Calculated properties

With r²SCAN+rVV10, we obtain for a (110)-oriented surface of AlCo$_2$W in P4/mmm, No. 123 (film thickness 5.7 Å) a work function of 4.84 eV. With GGA-PBEsol, we obtain for a neutral niobium vacancy (next to 1 Cu and 13 Nb) in CuNb$_3$ in P4/nmm, No. 129 (supercell of 32 atoms, under copper-rich conditions) a formation enthalpy of 3.07 eV.